First-principles data

When hexagonal Ti2Al [P-62m] is calculated with PBEsol, the room-temperature resistivity is 58.5 micro-ohm cm.

We ran r2SCAN on tetragonal ZrTiPd2Cu2Al2 [P-4m2] and found that its room-temperature resistivity is 45.7 micro-ohm cm.

When CaAl3Ge [Cm] (on the lattice of CaGa3Ge) is calculated with PBEsol, the room-temperature resistivity is 24.4 micro-ohm cm.

When rhombohedral Mg4LiAg2 [R-3m] is calculated with PBEsol, the room-temperature resistivity is 7.1 micro-ohm cm.

When Ta3Mo [P2/m] is calculated with PBEsol, the room-temperature resistivity is 13.6 micro-ohm cm.

When tetragonal LaRhZnGe2 [I-4m2] is calculated with r2SCAN, the room-temperature resistivity is 56.2 micro-ohm cm.

When rhombohedral Ti2ZnGa3 [R-3m] is calculated with r2SCAN, the room-temperature resistivity is 30.8 micro-ohm cm.

We ran PBEsol on orthorhombic Ta2NbAsP2 [Amm2] (remark: doubtful) and found that its room-temperature resistivity is 20.6 micro-ohm cm.

When TiAlSi [Cmcm] is calculated with r2SCAN, the room-temperature resistivity is 14.2 micro-ohm cm.

We ran PBEsol on tetragonal PdPtNi2Ge2 [P4mm] and found that its room-temperature resistivity is 14.6 micro-ohm cm.

We ran r2SCAN on tetragonal MgAu2Al [P4/mmm] and found that its room-temperature resistivity is 10.1 micro-ohm cm.

When W3Ta2C5 [P-6m2] (on the lattice of W3Mo2C5) is calculated with PBEsol, the room-temperature resistivity is 23.1 micro-ohm cm.